crystal  symmetry  case  functional  remark  result
Mg-Y-Rh compound MgYRh  Pnma  Zn dopant on a Mg site, on 1 of 8 sublattice sites  DFT-PBEsol  -  DOS near EF (about ±0.4 eV) 0.508 states/eV per atom
Au-Cu-Sn compound Au2CuSn3  P312  neutral Cu on the Au site (next to 2 Cu and 6 Sn), supercell size: 36 atoms, reference: pure elements  SCAN+rVV10  doubtful: it includes the strain energy of another functional's geometry  E_f 0.6 eV